Calculations on Zn2AuAgZr2 [P-6m2] (at 2.5 GPa) with r2SCAN yield a lowest q = 0 optical phonon frequency ν_opt (minus sign if imaginary) of 85.22 cm-1.
With PBEsol, we obtain for MgZrNi2 [Fm-3m] a lowest q = 0 optical phonon frequency ν_opt (minus sign if imaginary) of 120.1 cm-1.
With CHGNet 0.3.0 (machine-learned potential), we obtain for In4AlPAs4 [Imm2] a lowest q = 0 optical phonon frequency ν_opt (minus sign if imaginary) of 15.16 cm-1.
With MACE-MPA-0 (machine-learned potential), we obtain for ZnHf4N2S [P-6m2] a lowest q = 0 optical phonon frequency ν_opt (minus sign if imaginary) of 50.15 cm-1.
With PBEsol, we obtain for InYNa2O4 [P2/m] (on the lattice of Na2YBiO4) a lowest q = 0 optical phonon frequency ν_opt (minus sign if imaginary) of 94.25 cm-1, a mean electronic dielectric constant ε∞ of 3.998 and a n∞ (orientational average) of 1.999.
Calculations on Ta2Si [I4/mcm] (+2.4% uniaxial strain along [100], other dimensions held) with r2SCAN yield a lowest q = 0 optical phonon frequency ν_opt (minus sign if imaginary) of 110.9 cm-1.
With r2SCAN, we obtain for AuPdRhZr [Pmmm] (+1.6% uniaxial strain along [010]) a lowest q = 0 optical phonon frequency ν_opt (minus sign if imaginary) of 113.5 cm-1.
Calculations on Pt2Nb [Fd-3m] (on the lattice of NbCo2) with HSE06 yield a lowest q = 0 optical phonon frequency ν_opt (minus sign if imaginary) of -101.8 cm-1.
With PBEsol, we obtain for SiC [Pnnm] (at 3 GPa) a lowest q = 0 optical phonon frequency ν_opt (minus sign if imaginary) of 186.7 cm-1, a Tr(κL)/3 at room temperature of 300.9 W m⁻¹ K⁻¹ and a mean κ_lat of the monoisotopic crystal at room temperature of 331.1 W m⁻¹ K⁻¹. Measurements on SiC (phase not stated) at ambient pressure find a thermal conductivity of 4.9 W/(cm K) (300 K).
Calculations on ordered CdS0.25Se0.5Te0.25 [R3m] (-1% biaxial strain in the (10-10) plane) with MACE-MPA-0 (machine-learned potential) yield a lowest q = 0 optical phonon frequency ν_opt (minus sign if imaginary) of 25.04 cm-1.
Calculations on W3V2 [R-3m] with HSE06 yield a lowest q = 0 optical phonon frequency ν_opt (minus sign if imaginary) of 158.5 cm-1.
Calculations on WReSSe3 [Pmn21] with rVV10 yield a lowest q = 0 optical phonon frequency ν_opt (minus sign if imaginary) of 20.85 cm-1.
Calculations on stannite Cu2CdSnS4 [I-42m] with PET-OMAD-S (machine-learned potential) yield a lowest q = 0 optical phonon frequency ν_opt (minus sign if imaginary) of 60.44 cm-1.
Calculations on ordered Cd0.5Hg0.25Zn0.25Te [Pmm2] with HSE06 yield a lowest q = 0 optical phonon frequency ν_opt (minus sign if imaginary) of 26.78 cm-1.
Calculations on AgPt2Sc [P4/mmm] with PET-OMAD-S (machine-learned potential) yield a lowest q = 0 optical phonon frequency ν_opt (minus sign if imaginary) of 96.61 cm-1.
With r2SCAN, we obtain for Cs2FrI2Br [Cm] a lowest q = 0 optical phonon frequency ν_opt (minus sign if imaginary) of 21.69 cm-1, a mean electronic dielectric constant ε∞ of 2.602 and a n∞ (orientational average) of 1.613.
Calculations on ZnAu2Cu [P4mm] with PET-OMat-S (machine-learned potential) yield a lowest q = 0 optical phonon frequency ν_opt (minus sign if imaginary) of 67.78 cm-1.
With SevenNet-0 (machine-learned potential), we obtain for Al3Ga2Zr [P-4m2] a lowest q = 0 optical phonon frequency ν_opt (minus sign if imaginary) of 69.49 cm-1.
Calculations on VTlBa2O6 [I4/m] with PBEsol yield a lowest q = 0 optical phonon frequency ν_opt (minus sign if imaginary) of 33.02 cm-1, a mean electronic dielectric constant ε∞ of 7.114 and a n∞ (orientational average) of 2.667.
Calculations on ordered In0.2Ga0.6Al0.2Sb [R3m] with PBEsol yield a lowest q = 0 optical phonon frequency ν_opt (minus sign if imaginary) of 28.77 cm-1, a Tr(κL)/3 at room temperature of 11.85 W m⁻¹ K⁻¹, an in-plane (⊥ c) lattice thermal conductivity at room temperature of 13.48 W m⁻¹ K⁻¹ and a mean κ_lat of the monoisotopic crystal at room temperature of 11.99 W m⁻¹ K⁻¹.
With r2SCAN, we obtain for Ag2BaSiS3Se [P1] a lowest q = 0 optical phonon frequency ν_opt (minus sign if imaginary) of 38.64 cm-1.
Calculations on Ga4PAsSb2 [Pmm2] (-0.75% uniaxial strain along [010]) with SevenNet-0+D3(BJ) (machine-learned potential) yield a lowest q = 0 optical phonon frequency ν_opt (minus sign if imaginary) of 50.10 cm-1.
With r2SCAN, we obtain for ordered AlP0.25As0.75 [R3m] (+1% biaxial strain in the (0001) plane) a lowest q = 0 optical phonon frequency ν_opt (minus sign if imaginary) of 65.32 cm-1, a Tr(κL)/3 at room temperature of 57.02 W m⁻¹ K⁻¹, an in-plane (⊥ c) lattice thermal conductivity at room temperature of 64.29 W m⁻¹ K⁻¹ and a mean κ_lat of the monoisotopic crystal at room temperature of 57.02 W m⁻¹ K⁻¹.
Calculations on Mo2PtReS8 [P-6m2] with rVV10 yield a lowest q = 0 optical phonon frequency ν_opt (minus sign if imaginary) of 15.49 cm-1.
Calculations on BiSrAsO6 [P312] with PBEsol yield a lowest q = 0 optical phonon frequency ν_opt (minus sign if imaginary) of 106.7 cm-1.
With PBEsol, we obtain for Sc2S3 [R-3c] (+0.8% biaxial strain in the (11-20) plane) a lowest q = 0 optical phonon frequency ν_opt (minus sign if imaginary) of 107.6 cm-1, a mean electronic dielectric constant ε∞ of 8.765 and a n∞ (orientational average) of 2.961.
Calculations on InSc2N3 [P-3m1] (at 4 GPa) with PBEsol yield a lowest q = 0 optical phonon frequency ν_opt (minus sign if imaginary) of 126.3 cm-1, a Tr(κL)/3 at room temperature of 15.10 W m⁻¹ K⁻¹, an in-plane (⊥ c) lattice thermal conductivity at room temperature of 16.94 W m⁻¹ K⁻¹, a κL along the c axis at room temperature of 11.43 W m⁻¹ K⁻¹ and a mean κ_lat of the monoisotopic crystal at room temperature of 15.12 W m⁻¹ K⁻¹.
Calculations on double perovskite TaAlSr2O6 (+2.4% uniaxial strain along [001]) with HSE06 yield a lowest q = 0 optical phonon frequency ν_opt (minus sign if imaginary) of -39.92 cm-1.
Calculations on PdV8 [I4/mmm] with r2SCAN yield a lowest q = 0 optical phonon frequency ν_opt (minus sign if imaginary) of 144.6 cm-1.
Calculations on AgSiSb [R3m] with PBEsol yield a lowest q = 0 optical phonon frequency ν_opt (minus sign if imaginary) of 56.40 cm-1.
Calculations on NiCuGe4 [R-3m] with HISS (remark: doubtful: it relaxed to a cell whose proportions differ from the given one's by over 8%) yield a lowest q = 0 optical phonon frequency ν_opt (minus sign if imaginary) of 73.30 cm-1.
With GFN1-xTB (tight binding), we obtain for ordered Sn0.5Ge0.5 [P3m1] a lowest q = 0 optical phonon frequency ν_opt (minus sign if imaginary) of 22.07 cm-1.